Computed values

When ScRh2Si (I4/mmm) is calculated with DFT-r2SCAN, the electrons per atom (filled shells, Sc 3d) is 1.9, the band centre from the Fermi level (filled shells, Sc 3d) is -3.24 eV, the electrons per atom (filled shells, Rh 4d) is 8.4, the band centre from the Fermi level (filled shells, Rh 4d) is -3.26 eV, the electrons per atom (filled shells, Si 3p) is 2.9 and the band centre from the Fermi level (filled shells, Si 3p) is -4.47 eV.
We ran DFT-r2SCAN on O3 Sr1 Tc1 (No. 74) and found that its electrons per atom (filled shells, Tc 4d) is 4.8, its band centre from the valence band top (filled shells, Tc 4d) is -3.90 eV, its electrons per atom (filled shells, O 2p) is 5.1 and its band centre from the valence band top (filled shells, O 2p) is -4.24 eV.
We ran DFT-r2SCAN on In1 Ti2 W1 (No. 123) and found that its electrons per atom (filled shells, In 5p) is 2.5 and its band centre from the Fermi level (filled shells, In 5p) is -2.77 eV.
We ran r2SCAN+rVV10 on AuInSb2 (P2/m) and found that its electrons per atom (filled shells, Au 5d) is 9.6, its band centre from the Fermi level (filled shells, Au 5d) is -5.18 eV, its electrons per atom (filled shells, In 5s) is 1.6, its band centre from the Fermi level (filled shells, In 5s) is -4.71 eV, its electrons per atom (filled shells, In 5p) is 1.6 and its electrons per atom (filled shells, Sb 5s) is 1.7.
When ordered Ba0.75Ca0.25Zn (No. 123) is calculated with DFT-r2SCAN, the electrons per atom (filled shells, Ba 5p) is 6.0, the band centre from the Fermi level (filled shells, Ba 5p) is -14.07 eV, the electrons per atom (filled shells, Zn 3d) is 10 and the band centre from the Fermi level (filled shells, Zn 3d) is -7.20 eV.
When Cr2 Ge1 Ni9 (No. 123) is calculated with DFT-r2SCAN, the electrons per atom (filled shells, Ge 4p) is 3.1 and the band centre from the Fermi level (filled shells, Ge 4p) is -4.99 eV.
We ran DFT-r2SCAN on Sr3IrGa (Pmmn) and found that its electrons per atom (filled shells, Ir 5d) is 8.7, its band centre from the Fermi level (filled shells, Ir 5d) is -2.00 eV, its electrons per atom (filled shells, Ga 4s) is 1.6, its band centre from the Fermi level (filled shells, Ga 4s) is -6.11 eV, its electrons per atom (filled shells, Ga 4p) is 2.9 and its band centre from the Fermi level (filled shells, Ga 4p) is -1.66 eV.
We ran DFT-r2SCAN on SrPt3P (P4/nmm) and found that its electrons per atom (filled shells, Pt 5d) is 9.0, its band centre from the Fermi level (filled shells, Pt 5d) is -3.37 eV, its electrons per atom (filled shells, P 3p) is 3.7 and its band centre from the Fermi level (filled shells, P 3p) is -5.29 eV.